Calculated properties

Calculations on P_{S} in C5H7ON3S·3H2O (P-1, #2) with the study of a defect (r2SCAN+rVV10, against HSE06's band edges) yield an E_f(defect) at EF = (EV + EC)/2 for the most favorable chemical potentials of 4.45 eV.
Calculations on Na_{i} in ordered Hf0.5Ti0.5O2 (P-1, #2) with the study of a defect (r2SCAN, against HSE06's band edges, with one trapped carrier's self-interaction removed) yield an E_f(defect) at EF = (EV + EC)/2 for the most favorable chemical potentials of 1.63 eV and a Na_i formation energy (EF at midgap, elemental Na reference) of 0.19 eV.
With the study of a defect (r2SCAN+rVV10, against HSE06's band edges), we obtain for F_{i} in ordered Hg0.5Cd0.5Te (P-4m2, #115) an E_f(defect) at EF = (EV + EC)/2 for the most favorable chemical potentials of 1.01 eV and an interstitial formation energy at mid-gap (elemental reference) of -2.27 eV.
With the study of a defect (r2SCAN, against HSE06's band edges, with one trapped carrier's self-interaction removed), we obtain for Ga_{Zr} in K2NiF4-type Ba2O4Zr an E_f(defect) at EF = (EV + EC)/2 for the most favorable chemical potentials of -0.06 eV.